Calculated properties

compound, symmetry, case, method, result
Cu2HgIn2S5, Cm, -, r²SCAN+rVV10, ρ 5.46 g cm⁻³; energy above the convex hull of competing phases 15 meV/atom; cohesive energy 3.51 eV/atom; DOS(EF) 0.00 per eV per atom
LaRhPdGe2, I-4m2, -, DFT (r2SCAN), ρ 8.58 g cm⁻³; energy above the convex hull of competing phases 53 meV/atom; cohesive energy 5.11 eV/atom; DOS(EF) 0.84 per eV per atom
Cu2CoF9, P-3m1, -, DFT (r2SCAN), ρ 3.76 g cm⁻³; energy above the convex hull of competing phases 32 meV/atom; cohesive energy 3.50 eV/atom
NdCu3Ga4O12, Im-3, -, r²SCAN+U, ρ 6.80 g cm⁻³; energy above the convex hull of competing phases 32 meV/atom
Zn2TiON2, P63mc, -, DFT (r2SCAN), ρ 5.18 g cm⁻³; energy above the convex hull of competing phases -2 meV/atom; cohesive energy 4.60 eV/atom
MnSiF6, R-3, -, DFT (r2SCAN), ρ 3.43 g cm⁻³; energy above the convex hull of competing phases -51 meV/atom; cohesive energy 4.89 eV/atom
CaCuSb, Immm, no spin, DFT (r2SCAN), ρ 5.24 g cm⁻³; cohesive energy 3.43 eV/atom; DOS(EF) 0.133 per eV per atom
YZnSn, P63/mmc, -, DFT (r2SCAN), ρ 6.52 g cm⁻³; energy above the convex hull of competing phases -62 meV/atom; cohesive energy 3.62 eV/atom; DOS(EF) 0.15 per eV per atom
TiSn7O16, Immm, -, DFT (r2SCAN), ρ 6.61 g cm⁻³; energy above the convex hull of competing phases 15 meV/atom; cohesive energy 5.08 eV/atom
K4UO5, P-1, -, DFT (r2SCAN), ρ 4.39 g cm⁻³; energy above the convex hull of competing phases -42 meV/atom; cohesive energy 4.78 eV/atom
WRh7, Cmmm, -, DFT (r2SCAN), ρ 13.47 g cm⁻³; energy above the convex hull of competing phases -4 meV/atom; cohesive energy 5.92 eV/atom; DOS(EF) 0.89 per eV per atom
BiSc6Se4, Cmcm, -, DFT (r2SCAN), ρ 5.52 g cm⁻³; energy above the convex hull of competing phases 45 meV/atom; cohesive energy 4.79 eV/atom; DOS(EF) 0.72 per eV per atom
YNiBC, P4/nmm, -, DFT (r2SCAN), ρ 5.88 g cm⁻³; energy above the convex hull of competing phases -23 meV/atom; cohesive energy 6.24 eV/atom; DOS(EF) 0.16 per eV per atom
GdPtAl2, Cmcm, -, DFT (r2SCAN), ρ 8.69 g cm⁻³; energy above the convex hull of competing phases -15 meV/atom; cohesive energy 5.25 eV/atom; DOS(EF) 0.40 per eV per atom
Zr9Ta9C14, C2/m, no spin, DFT (r2SCAN), ρ 10.12 g cm⁻³; cohesive energy 8.03 eV/atom; DOS(EF) 0.241 per eV per atom
Tl5CeS4, C2/m, -, DFT (r2SCAN), ρ 7.00 g cm⁻³; energy above the convex hull of competing phases 14 meV/atom; cohesive energy 3.56 eV/atom